First-principles data

[DFT (r2SCAN)] NdSr2SbO6(010) surface [P21/c, No. 14], O-terminated, with O and SrO beneath, from the bulk band edges (remark: 4f levels left out): electron affinity (EA) = 1.72 eV
[hybrid DFT (HSE06)] Gd2Ba2O5(100) surface [P4mm, No. 99], Ba2O2-terminated, with Gd2O3 beneath, from the bulk band edges: electron affinity (EA) = 0.50 eV
[DFT (r2SCAN)] CuGd2RbS4(001) surface [Cmcm, No. 63], terminated by a half layer of RbCuS, with S beneath, from the bulk band edges: electron affinity (EA) = 3.19 eV
[r²SCAN+U] Fe11O12(010) surface [P-1, No. 2], O-terminated, with Fe4O3 beneath, from the bulk band edges: electron affinity (EA) = 2.96 eV
[hybrid DFT (HSE06)] marcasite FeS2(101) surface, S-terminated, with Fe beneath, from the bulk band edges: electron affinity (EA) = 3.39 eV
[hybrid DFT (HSE06)] W2Mg4O9(001) surface [C2/c, No. 15], Mg-terminated, with 3 O beneath, from the bulk band edges: electron affinity (EA) = 1.49 eV
[r²SCAN+rVV10] RbGd2CuSe4 [Cmcm], (001) surface, ending in half a plane of RbCuSe over Se, from the bulk band edges: electron affinity (EA) = 3.45 eV
[hybrid DFT (HSE06)] Zn2SnGeN4 [I-4], (101) surface, ending in half a plane of Zn over N and Sn, from the bulk band edges: electron affinity (EA) = 3.88 eV
[DFT (r2SCAN)] KNOF2(100) surface [Pnma, No. 62], terminated by 2 F, with K beneath, from the bulk band edges: electron affinity (EA) = 3.74 eV
[hybrid DFT (HSE06)] MgTm2Se4 spinel(111) surface, terminated by a half layer of Tm, with Mg beneath, from the bulk band edges (remark: 4f levels left out): electron affinity (EA) = 3.26 eV
[hybrid DFT (HSE06)] HfNiF6(100) surface [Fm-3m, No. 225], terminated by a half layer of F, with NiHfF4 beneath, from the bulk band edges: electron affinity (EA) = 3.29 eV
[DFT (r2SCAN)] Li2ZnSiO4 [P21/c], (010) surface, ending in LiZnO2 over SiO, from the bulk band edges: electron affinity (EA) = 2.19 eV